Relaxed structures from a DFT study of interstitial C at the threading edge (a-type) dislocation in AlN (P63mc)

They can include metastable forms and reference structures, such as a clean host or a free molecule. Learned potentials proposed many of the starting structures, and made any amorphous part.

The defect in the dipole's cell (Al340CN340), relaxed in r2SCAN:
681
Lattice="26.4386 0 -0.0002 1.6211 26.9622 -0.0001 0 0 9.9566" pbc="T T T"
Al 23.542 18.924 0.03
Al 20.091 21.969 0.046
Al 24.194 21.951 0.021
Al 20.893 19.002 0.074
N 8.988 9.064 1.821
N 22.212 16.177 1.838
N 18.903 0.205 1.898
N 22.178 0.161 1.898
N 25.482 0.261 1.899
N 2.368 0.426 1.897
N 15.581 0.382 1.895
N 5.688 0.597 1.898
N 12.266 0.57 1.897
N 8.978 0.667 1.899
N 20.561 2.827 1.894
N 23.799 2.833 1.895
N 0.635 2.936 1.896
N 17.312 2.91 1.896
N 3.951 3.104 1.897
N 14.01 3.085 1.897
N 7.31 3.309 1.9
N 10.659 3.302 1.9
N 19.002 5.521 1.893
N 22.183 5.48 1.891
N 25.373 5.52 1.893
N 2.161 5.646 1.898
N 15.795 5.644 1.898
N 5.456 5.864 1.905
N 12.512 5.864 1.905
N 8.985 6.252 1.932
N 20.659 8.185 1.884
N 23.725 8.178 1.884
N 17.616 8.288 1.884
N 26.78 8.271 1.884
N 3.341 8.461 1.881
N 14.63 8.476 1.881
N 6.216 8.751 1.857
N 11.761 8.756 1.856
N 22.197 10.872 1.877
N 25.185 10.927 1.877
N 19.215 10.953 1.878
N 1.692 11.116 1.879
N 16.28 11.152 1.879
N 4.595 11.372 1.873
N 13.378 11.387 1.872
N 7.49 11.623 1.858
N 10.484 11.626 1.857
N 20.724 13.598 1.87
N 23.682 13.57 1.869
N 17.82 13.83 1.878
N 26.599 13.768 1.877
N 3.064 14.024 1.879
N 14.908 14.053 1.876
N 5.992 14.238 1.872
N 11.98 14.249 1.871
N 8.986 14.314 1.869
N 25.088 16.393 1.87
N 19.354 16.495 1.876
N 1.534 16.682 1.882
N 16.44 16.728 1.877
N 4.477 16.881 1.879
N 13.492 16.902 1.876
N 7.474 16.985 1.877
N 10.494 16.992 1.876
N 23.564 18.985 1.907
N 20.984 19.137 1.945
N 26.354 19.322 1.876
N 18.068 19.386 1.871
N 2.874 19.515 1.882
N 5.909 19.633 1.882
N 15.084 19.55 1.879
N 8.978 19.68 1.881
N 12.047 19.652 1.881
N 20.089 21.959 1.901
N 27.384 22.05 1.897
N 16.908 22.126 1.889
N 4.181 22.215 1.892
N 7.377 22.313 1.889
N 10.553 22.332 1.888
N 13.725 22.269 1.888
N 22.145 24.434 1.906
N 25.513 24.535 1.904
N 2.414 24.723 1.897
N 18.761 24.657 1.895
N 15.46 24.829 1.894
N 5.708 24.883 1.894
N 8.964 24.97 1.894
N 12.202 24.952 1.893
N 24.05 21.799 1.958
Al 18.482 21.16 2.437
Al 20.385 23.684 2.445
Al 18.923 2.014 2.473
Al 22.178 1.971 2.473
Al 25.454 2.06 2.476
Al 2.324 2.218 2.476
Al 15.627 2.178 2.474
Al 5.659 2.399 2.476
Al 12.303 2.376 2.474
Al 8.983 2.481 2.475
Al 20.583 4.625 2.477
Al 23.784 4.631 2.477
Al 0.573 4.728 2.479
Al 17.373 4.708 2.477
Al 3.847 4.891 2.481
Al 14.114 4.877 2.479
Al 7.208 5.099 2.5
Al 10.764 5.094 2.499
Al 19.104 7.317 2.481
Al 22.189 7.274 2.48
Al 25.282 7.314 2.482
Al 1.913 7.435 2.484
Al 16.051 7.437 2.483
Al 4.911 7.627 2.486
Al 13.065 7.63 2.484
Al 7.734 7.934 2.491
Al 10.244 7.936 2.491
Al 20.684 9.974 2.481
Al 23.706 9.966 2.481
Al 17.689 10.082 2.481
Al 26.713 10.062 2.482
Al 3.229 10.257 2.48
Al 14.748 10.276 2.478
Al 6.127 10.525 2.475
Al 11.851 10.532 2.474
Al 8.989 10.762 2.473
Al 22.196 12.647 2.479
Al 19.213 12.735 2.479
Al 25.19 12.704 2.481
Al 1.686 12.909 2.48
Al 16.295 12.951 2.477
Al 4.593 13.159 2.477
Al 13.385 13.176 2.475
Al 7.507 13.373 2.478
Al 10.469 13.377 2.477
Al 23.698 15.324 2.48
Al 20.708 15.359 2.478
Al 17.824 15.628 2.475
Al 26.61 15.551 2.48
Al 3.066 15.816 2.479
Al 14.914 15.848 2.475
Al 6.002 16.012 2.479
Al 11.971 16.024 2.477
Al 8.986 16.083 2.478
Al 22.216 17.882 2.467
Al 25.058 18.158 2.485
Al 19.436 18.3 2.476
Al 1.458 18.477 2.48
Al 16.526 18.526 2.471
Al 4.425 18.666 2.479
Al 13.539 18.688 2.474
Al 7.456 18.766 2.477
Al 10.506 18.773 2.476
Al 22.566 20.505 2.482
Al 25.842 21.056 2.471
Al 2.622 21.288 2.472
Al 15.277 21.334 2.464
Al 5.807 21.415 2.473
Al 12.121 21.437 2.471
Al 8.97 21.465 2.473
Al 23.853 23.627 2.473
Al 27.235 23.833 2.472
Al 17.067 23.914 2.458
Al 4.1 24 2.473
Al 7.354 24.102 2.473
Al 10.577 24.123 2.472
Al 13.801 24.059 2.469
Al 22.152 26.27 2.467
Al 25.469 26.344 2.474
Al 18.824 26.443 2.466
Al 2.362 26.514 2.474
Al 15.509 26.626 2.469
Al 5.68 26.676 2.473
Al 8.965 26.77 2.473
Al 12.224 26.753 2.472
N 7.703 7.843 4.343
N 10.275 7.843 4.344
N 8.989 10.732 4.33
N 22.221 17.83 4.313
N 18.922 2.036 4.385
N 22.179 1.992 4.385
N 25.456 2.084 4.385
N 2.325 2.247 4.386
N 15.625 2.204 4.386
N 5.663 2.426 4.39
N 12.298 2.401 4.39
N 8.983 2.504 4.391
N 20.585 4.638 4.381
N 23.784 4.646 4.381
N 0.57 4.746 4.382
N 17.377 4.722 4.382
N 3.843 4.912 4.387
N 14.118 4.895 4.387
N 7.223 5.131 4.394
N 10.748 5.126 4.394
N 19.109 7.314 4.373
N 22.19 7.275 4.373
N 25.278 7.315 4.373
N 1.899 7.428 4.371
N 16.065 7.427 4.371
N 4.879 7.603 4.364
N 13.097 7.603 4.364
N 20.681 9.965 4.369
N 23.708 9.958 4.369
N 26.719 10.049 4.369
N 17.683 10.066 4.368
N 3.234 10.238 4.368
N 14.742 10.254 4.367
N 6.131 10.497 4.356
N 11.847 10.503 4.355
N 22.196 12.633 4.364
N 19.199 12.715 4.364
N 25.202 12.687 4.365
N 1.702 12.889 4.368
N 16.279 12.927 4.367
N 4.607 13.137 4.365
N 13.371 13.154 4.363
N 7.515 13.352 4.353
N 10.461 13.356 4.353
N 20.695 15.332 4.358
N 23.708 15.301 4.358
N 26.623 15.531 4.366
N 17.807 15.599 4.364
N 3.077 15.797 4.369
N 14.902 15.828 4.366
N 6.01 15.997 4.365
N 11.963 16.008 4.363
N 8.986 16.072 4.362
N 25.059 18.132 4.353
N 19.402 18.243 4.352
N 1.45 18.46 4.372
N 16.524 18.508 4.368
N 4.422 18.657 4.373
N 13.537 18.678 4.37
N 7.454 18.762 4.371
N 10.505 18.768 4.37
N 18.46 21.144 4.378
N 25.822 21.068 4.398
N 2.609 21.295 4.388
N 15.281 21.335 4.379
N 5.802 21.424 4.381
N 12.124 21.443 4.378
N 8.969 21.473 4.378
N 23.858 23.65 4.391
N 20.397 23.751 4.376
N 17.068 23.935 4.382
N 27.23 23.856 4.388
N 4.098 24.022 4.385
N 7.355 24.12 4.383
N 10.578 24.138 4.381
N 13.802 24.075 4.382
N 22.153 26.294 4.39
N 25.47 26.371 4.389
N 2.363 26.543 4.386
N 18.823 26.477 4.384
N 5.683 26.704 4.386
N 15.506 26.652 4.385
N 8.967 26.792 4.386
N 12.223 26.774 4.385
N 22.575 20.584 4.508
Al 5.443 5.872 4.941
Al 12.526 5.87 4.94
Al 8.987 6.307 4.861
Al 8.989 9.005 4.942
Al 23.533 18.916 4.948
Al 20.966 18.959 4.94
Al 24.084 21.838 4.936
Al 18.901 0.233 4.96
Al 22.177 0.188 4.962
Al 25.484 0.29 4.962
Al 15.578 0.409 4.962
Al 2.369 0.456 4.963
Al 5.69 0.621 4.962
Al 12.265 0.592 4.96
Al 8.978 0.686 4.96
Al 20.561 2.846 4.962
Al 17.311 2.931 4.96
Al 23.8 2.855 4.962
Al 0.635 2.961 4.962
Al 3.95 3.13 4.96
Al 14.01 3.108 4.959
Al 7.311 3.334 4.954
Al 10.659 3.326 4.953
Al 19.006 5.53 4.962
Al 22.184 5.49 4.963
Al 25.37 5.533 4.962
Al 2.151 5.658 4.958
Al 15.805 5.652 4.957
Al 20.659 8.182 4.967
Al 23.725 8.177 4.967
Al 17.618 8.279 4.966
Al 26.778 8.266 4.967
Al 3.335 8.447 4.966
Al 14.637 8.458 4.965
Al 6.22 8.716 4.957
Al 11.757 8.719 4.956
Al 19.207 10.939 4.969
Al 22.196 10.862 4.971
Al 25.192 10.915 4.971
Al 1.703 11.098 4.968
Al 16.269 11.13 4.966
Al 4.609 11.348 4.965
Al 13.366 11.363 4.964
Al 7.503 11.593 4.962
Al 10.473 11.597 4.962
Al 20.714 13.577 4.972
Al 23.689 13.552 4.974
Al 26.614 13.749 4.97
Al 17.802 13.804 4.966
Al 3.082 14.001 4.967
Al 14.892 14.03 4.965
Al 6.007 14.217 4.966
Al 11.967 14.228 4.965
Al 8.987 14.298 4.964
Al 22.21 16.152 4.988
Al 19.335 16.448 4.969
Al 25.096 16.368 4.976
Al 1.543 16.66 4.971
Al 16.429 16.706 4.966
Al 4.485 16.865 4.97
Al 13.484 16.885 4.967
Al 7.478 16.975 4.968
Al 10.491 16.981 4.967
Al 26.33 19.299 4.986
Al 18.076 19.359 4.98
Al 2.861 19.504 4.975
Al 15.091 19.538 4.968
Al 5.904 19.63 4.971
Al 12.049 19.647 4.967
Al 8.978 19.679 4.968
Al 16.905 22.141 4.966
Al 19.965 22.069 5.009
Al 27.378 22.066 4.972
Al 4.176 22.229 4.969
Al 7.376 22.324 4.966
Al 10.556 22.341 4.965
Al 13.729 22.277 4.965
Al 22.147 24.47 4.965
Al 25.513 24.567 4.965
Al 18.753 24.693 4.963
Al 2.413 24.75 4.965
Al 15.46 24.85 4.961
Al 5.709 24.906 4.965
Al 8.965 24.988 4.963
Al 12.203 24.969 4.962
N 6.216 8.751 6.835
N 11.761 8.756 6.835
N 8.988 9.064 6.799
N 7.49 11.623 6.836
N 10.484 11.626 6.836
N 20.727 13.608 6.849
N 23.678 13.583 6.849
N 11.981 14.249 6.849
N 8.986 14.314 6.847
N 22.208 16.226 6.846
N 23.535 19.037 6.802
N 20.955 19.145 6.77
Al 22.346 20.592 6.802
N 23.991 21.814 6.846
N 20.226 21.903 6.806
N 18.903 0.202 6.876
N 22.177 0.162 6.877
N 25.481 0.26 6.874
N 2.367 0.426 6.874
N 15.587 0.372 6.875
N 5.688 0.596 6.876
N 12.268 0.567 6.875
N 8.978 0.666 6.877
N 20.56 2.826 6.872
N 23.798 2.834 6.873
N 0.635 2.936 6.874
N 17.312 2.908 6.874
N 3.95 3.104 6.875
N 14.012 3.082 6.876
N 7.31 3.308 6.878
N 10.66 3.3 6.879
N 19.002 5.521 6.871
N 22.183 5.48 6.87
N 25.373 5.521 6.871
N 2.161 5.646 6.876
N 15.795 5.643 6.876
N 5.456 5.864 6.884
N 12.513 5.862 6.884
N 8.985 6.251 6.91
N 20.659 8.187 6.863
N 23.725 8.18 6.863
N 17.616 8.289 6.863
N 26.78 8.272 6.863
N 3.341 8.462 6.859
N 14.631 8.476 6.859
N 22.197 10.877 6.856
N 25.183 10.932 6.857
N 19.216 10.957 6.856
N 1.691 11.119 6.858
N 16.28 11.152 6.857
N 4.595 11.372 6.851
N 13.378 11.387 6.85
N 17.821 13.832 6.855
N 26.595 13.776 6.856
N 3.063 14.025 6.857
N 14.908 14.053 6.855
N 5.991 14.238 6.85
N 25.08 16.413 6.852
N 19.352 16.501 6.852
N 1.531 16.684 6.859
N 16.44 16.728 6.855
N 4.475 16.881 6.857
N 13.493 16.903 6.854
N 7.474 16.985 6.855
N 10.494 16.992 6.854
N 26.339 19.33 6.866
N 18.07 19.385 6.857
N 2.866 19.514 6.861
N 5.906 19.633 6.861
N 15.089 19.55 6.856
N 8.978 19.68 6.86
N 12.048 19.652 6.858
N 27.367 22.048 6.875
N 16.941 22.12 6.864
N 4.176 22.214 6.87
N 7.376 22.312 6.868
N 10.556 22.331 6.867
N 13.734 22.267 6.866
N 22.15 24.439 6.885
N 25.509 24.531 6.877
N 18.781 24.624 6.873
N 2.412 24.722 6.874
N 15.466 24.823 6.871
N 5.707 24.882 6.873
N 8.964 24.97 6.872
N 12.204 24.951 6.872
Al 19.445 18.305 7.446
Al 18.513 21.142 7.437
Al 25.796 21.068 7.439
Al 2.612 21.287 7.448
Al 15.289 21.331 7.446
Al 12.125 21.437 7.449
Al 23.856 23.619 7.446
Al 20.427 23.669 7.445
Al 27.232 23.833 7.449
Al 17.072 23.909 7.446
Al 13.804 24.057 7.448
Al 25.47 26.344 7.448
Al 18.833 26.427 7.45
Al 15.511 26.622 7.449
Al 18.922 2.012 7.452
Al 22.178 1.972 7.453
Al 25.454 2.059 7.453
Al 2.324 2.218 7.454
Al 15.63 2.172 7.453
Al 5.659 2.399 7.454
Al 12.304 2.374 7.453
Al 8.983 2.481 7.453
Al 20.583 4.624 7.455
Al 23.784 4.632 7.456
Al 0.573 4.728 7.457
Al 17.373 4.707 7.455
Al 3.847 4.891 7.459
Al 14.115 4.875 7.458
Al 7.208 5.099 7.478
Al 10.765 5.093 7.478
Al 19.104 7.317 7.459
Al 22.189 7.275 7.459
Al 25.282 7.315 7.46
Al 1.912 7.436 7.462
Al 16.051 7.437 7.461
Al 4.91 7.628 7.464
Al 13.065 7.629 7.463
Al 7.734 7.934 7.47
Al 10.244 7.935 7.47
Al 20.684 9.976 7.459
Al 23.706 9.968 7.46
Al 17.69 10.084 7.459
Al 26.712 10.065 7.46
Al 3.227 10.258 7.458
Al 14.748 10.277 7.456
Al 6.126 10.526 7.453
Al 11.851 10.532 7.452
Al 8.988 10.763 7.451
Al 19.216 12.741 7.458
Al 22.196 12.653 7.459
Al 25.186 12.712 7.459
Al 1.683 12.913 7.457
Al 16.296 12.952 7.455
Al 4.591 13.16 7.456
Al 13.385 13.176 7.454
Al 7.507 13.373 7.456
Al 10.469 13.377 7.456
Al 23.692 15.343 7.461
Al 20.709 15.373 7.46
Al 17.825 15.63 7.455
Al 26.602 15.563 7.459
Al 3.062 15.818 7.458
Al 14.914 15.848 7.454
Al 6.001 16.012 7.457
Al 11.971 16.024 7.455
Al 8.986 16.084 7.456
Al 22.208 17.966 7.464
Al 25.011 18.193 7.453
Al 1.445 18.478 7.461
Al 16.525 18.524 7.455
Al 4.42 18.666 7.457
Al 13.54 18.689 7.453
Al 7.454 18.766 7.455
Al 10.506 18.773 7.454
Al 5.805 21.415 7.451
Al 8.971 21.465 7.451
Al 4.098 23.999 7.45
Al 7.354 24.101 7.451
Al 10.578 24.122 7.45
Al 22.154 26.273 7.451
Al 2.361 26.513 7.451
Al 5.68 26.676 7.451
Al 8.965 26.769 7.451
Al 12.225 26.752 7.45
N 1.899 7.43 9.349
N 16.065 7.426 9.349
N 4.879 7.603 9.342
N 13.097 7.603 9.342
N 7.703 7.844 9.322
N 10.275 7.843 9.322
N 20.682 9.966 9.347
N 23.708 9.96 9.347
N 17.683 10.066 9.346
N 26.718 10.051 9.347
N 3.234 10.238 9.346
N 14.742 10.253 9.345
N 6.131 10.497 9.334
N 11.847 10.502 9.333
N 8.989 10.732 9.308
N 22.195 12.637 9.342
N 19.2 12.716 9.342
N 25.199 12.693 9.343
N 1.701 12.889 9.346
N 16.278 12.925 9.345
N 4.606 13.138 9.343
N 13.371 13.153 9.341
N 7.515 13.353 9.332
N 10.461 13.356 9.331
N 20.689 15.336 9.333
N 23.701 15.315 9.333
N 26.623 15.532 9.343
N 17.8 15.591 9.343
N 3.075 15.798 9.347
N 14.899 15.827 9.345
N 6.01 15.997 9.343
N 11.962 16.008 9.341
N 8.985 16.072 9.34
N 22.179 17.899 9.323
N 25.047 18.135 9.329
N 19.384 18.227 9.334
N 16.511 18.506 9.346
N 13.534 18.679 9.348
N 7.454 18.762 9.349
N 10.504 18.768 9.348
N 18.921 2.035 9.363
N 22.179 1.996 9.363
N 25.46 2.094 9.362
N 2.327 2.25 9.364
N 15.626 2.201 9.363
N 5.664 2.427 9.368
N 12.298 2.401 9.368
N 8.983 2.504 9.369
N 20.584 4.638 9.359
N 23.785 4.648 9.359
N 0.571 4.749 9.36
N 17.377 4.722 9.36
N 3.843 4.914 9.365
N 14.119 4.894 9.365
N 7.224 5.132 9.372
N 10.748 5.125 9.372
N 19.109 7.315 9.351
N 22.19 7.276 9.352
N 25.278 7.316 9.351
N 1.449 18.462 9.351
N 4.422 18.657 9.351
N 25.855 21.1 9.374
N 18.449 21.155 9.352
N 2.62 21.298 9.363
N 15.279 21.337 9.356
N 5.805 21.424 9.359
N 12.124 21.443 9.355
N 8.97 21.473 9.356
N 20.405 23.736 9.361
N 23.912 23.727 9.375
N 17.067 23.937 9.362
N 27.243 23.87 9.367
N 4.101 24.024 9.363
N 7.356 24.121 9.361
N 10.578 24.139 9.36
N 13.802 24.076 9.36
N 22.153 26.301 9.37
N 25.485 26.4 9.363
N 2.368 26.55 9.364
N 18.825 26.466 9.362
N 5.684 26.705 9.364
N 15.505 26.651 9.363
N 8.967 26.793 9.364
N 12.223 26.775 9.363
N 21.437 20.741 9.505
C 22.759 20.734 9.549
Al 8.987 6.307 9.839
Al 18.899 0.23 9.938
Al 22.18 0.192 9.938
Al 25.492 0.303 9.941
Al 15.581 0.403 9.938
Al 2.372 0.46 9.941
Al 5.691 0.622 9.94
Al 12.265 0.592 9.938
Al 8.978 0.687 9.938
Al 20.56 2.846 9.94
Al 17.311 2.93 9.939
Al 23.801 2.857 9.94
Al 0.637 2.966 9.94
Al 3.951 3.132 9.938
Al 14.011 3.107 9.937
Al 7.311 3.335 9.932
Al 10.659 3.326 9.931
Al 19.006 5.531 9.94
Al 22.183 5.491 9.941
Al 25.37 5.534 9.94
Al 2.152 5.66 9.936
Al 15.805 5.652 9.935
Al 5.444 5.873 9.919
Al 12.527 5.869 9.918
Al 20.659 8.183 9.945
Al 23.724 8.178 9.945
Al 17.618 8.279 9.944
Al 26.778 8.267 9.945
Al 3.336 8.448 9.945
Al 14.636 8.458 9.943
Al 6.22 8.716 9.935
Al 11.757 8.719 9.934
Al 8.989 9.005 9.921
Al 19.207 10.939 9.947
Al 22.196 10.865 9.948
Al 25.191 10.918 9.948
Al 1.703 11.099 9.946
Al 16.268 11.129 9.944
Al 4.608 11.349 9.943
Al 13.366 11.362 9.942
Al 7.503 11.593 9.94
Al 10.473 11.597 9.94
Al 20.714 13.582 9.95
Al 26.614 13.749 9.948
Al 17.8 13.801 9.944
Al 3.081 14.002 9.945
Al 14.891 14.03 9.943
Al 6.006 14.218 9.944
Al 11.967 14.228 9.943
Al 8.987 14.298 9.942
Al 22.2 16.182 9.939
Al 19.325 16.448 9.944
Al 25.096 16.371 9.948
Al 1.542 16.662 9.948
Al 16.427 16.706 9.944
Al 4.485 16.865 9.948
Al 13.483 16.886 9.945
Al 7.477 16.975 9.946
Al 10.491 16.981 9.945
Al 26.328 19.31 9.949
Al 18.064 19.37 9.941
Al 15.086 19.542 9.946
Al 5.905 19.63 9.948
Al 12.048 19.648 9.946
Al 8.978 19.679 9.946
Al 16.919 22.138 9.94
Al 27.401 22.076 9.945
Al 4.182 22.231 9.946
Al 7.378 22.324 9.944
Al 10.556 22.341 9.943
Al 13.73 22.278 9.942
Al 22.151 24.471 9.94
Al 25.537 24.61 9.943
Al 18.772 24.666 9.941
Al 2.42 24.758 9.944
Al 15.462 24.849 9.94
Al 5.711 24.907 9.943
Al 8.966 24.988 9.941
Al 12.203 24.969 9.94
Al 23.685 13.562 9.951
Al 2.862 19.505 9.951
